Compound, Symmetry, Method, Color coordinate L*, Redness (a*), CIELAB b*, Metric chroma C*ab
ThAm2O6, P-3m1, r2SCAN meta-GGA, 40, -3, -7, 8
PrIr₂Ge₂, P4/nmm, r2SCAN meta-GGA, 76, -1, 8, 9